Q: What does ωB97M-V//ωB97X-D3(BJ) give for the gas-phase ion-pair formation e⁻ + Se(NH2)(OtBu) → Se(NH2)⁻ + OtBu⁺ (rearranged) + e⁻ (remark: not checked against measurements)?
A: The minimum energy thermochemically required for the reaction at 0 K is 6.76 eV.